Crystal & Symmetry & System & Theory & Remark & Result \\
\hline
InF₃ (011̄2) surface & - & reaction In* + N2H4(g) → In(N2H4)* at a top In atom (originally bonded to 6 F), 1.17 nm² surface cell & HSE06-D3(BJ)//r²SCAN+rVV10 & not checked against measurements & reaction energy of the ligand's uptake -1.45 eV \\
SiC (silicon carbide) & P6₃mc & Ni_Si at the Si core of the Frank partial bounding an intrinsic stacking fault, 4H polytype, b = 1/4[0001], ξ along ⟨11-20⟩, faulted (0001) plane, lowest-energy core among those searched, 12.3 Å line length per defect & DFT-r2SCAN & not checked against measurements & transition level above the bulk valence band (0/-1, at the core) 1.18 eV; transition level above the bulk valence band (+1/0, in the bulk) 0.33 eV; transition level above the bulk valence band (0/-1, in the bulk) 0.76 eV; transition level above the bulk valence band (-1/-2, in the bulk) 2.13 eV \\